Computed values

| Crystal | Symmetry | Case | Method | Remark | Result |
|---|---|---|---|---|---|
| rutile WO₂ | - | - | r²SCAN | - | bulk modulus B_0 317 GPa |
| CrW₃C₂N₂ | Fmm2 | (001) in-plane biaxial strain of -1.2% | PBEsol | - | mean density of states in a window of roughly ±0.2 eV centred on E_F 0.368 states/eV per atom; strain energy 8.192 meV/atom; mean in-plane normal stress in the tension-positive convention -11.56 GPa |
| IrPtGeSi | Pm | - | PBEsol | - | mean density of states in a window of roughly ±0.2 eV centred on E_F 0.154 states/eV per atom |
| CuSe | P4₂/mmc | - | revPBE | - | mean density of states in a window of roughly ±0.2 eV centred on E_F 0.344 states/eV per atom; average electron speed at the Fermi level 7.491 10⁵ m/s |
| ScGa₂N₃ | Imm2 | - | r²SCAN | doubtful | directionally averaged hole effective mass (harmonic mean) 1.984 m₀ |
| Ta₂VMn | P2/m | (001) in-plane biaxial strain of +1% | PBE | - | maximum first-shell bond length around manganese 3.172 angstrom; lattice strain Δd/d_0 of the (001) planes -1.006 % |
| Rb₄ZnHgCl₈ | Pm | - | r²SCAN | - | first-shell ⟨d⟩ at the Rb site 3.542 angstrom |
| brookite TiO₂ | Pbca | [010], [001] shear strain component = +1.8% | PBE | - | strain energy 0.768 meV/atom; shear component of the stress tensor 1.239 GPa |